DFT results

* Ca2BrCl7 (P1): r2SCAN+D4 (remark: doubtful: it includes the strain energy of another functional's geometry) formation energy referenced to the P-1 phases of CaCl4 and CaBr4 14.66 meV per atom